DFT results

| crystal | space group | case | theory | remark | migration barrier for interstitial Cu along the easiest path, by HSE06 [eV] |
|---|---|---|---|---|---|
| Si2(CN2)N2 | Aea2 | - | a search for hops corrected in HSE06 (with a learned potential, which alone relaxed some or all structures) | - | 0.335 |
| La2MgGeO6 | R-3 | - | HSE06 (on a learned potential's structures, which DFT didn't relax again where its forces were small, with any size correction from that potential's own relaxations, and in HSE06's lattice) | here with no correction for the supercell's size | 0.677 |
| WScO4 | No. 65 | - | a search for hops corrected in HSE06 (with a learned potential, which alone relaxed some or all structures) | - | 0.366 |
| TlNaO2 | No. 166 | ion: Cu, by: interstitial, directions: 1 | a search for hops corrected in HSE06 (with a learned potential, which alone relaxed some or all structures) | - | 0.24 |